First-principles data

α-quartz GeO$_{2}$ (space group P3$_{1}$21), oxygen divacancy, charge -1, spin 1/2, about C2 symmetry, nucleus: Ge with 3 O at 1.80 to 1.82 Å, 2.74 Å from the atom with the most spin, mean of 2 alike | DD-PBE0 on HSE06 geometries (remark: the isotropic part lacks core polarization) | isotropic component of the germanium-73 hyperfine tensor -441 MHz | ⁷³Ge axial hyperfine parameter b (defined by A∥ = a + 2b) -6.80 MHz
zinc-blende Si$_{0.5}$Ge$_{0.5}$ (space group F$\bar{4}$3m), complex formed by a silicon vacancy and hydrogen in an interstitial position, an ordered alloy, charge -1, spin 1, about C3v symmetry, nucleus: Ge with 4 Si at 2.40 to 2.42 Å, 4.09 Å from the atom with the most spin, mean of 6 alike | DD-PBE0 on HSE06 geometries (remark: the isotropic part lacks core polarization) | isotropic component of the germanium-73 hyperfine tensor -4.22 MHz | ⁷³Ge axial hyperfine parameter b (defined by A∥ = a + 2b) -0.92 MHz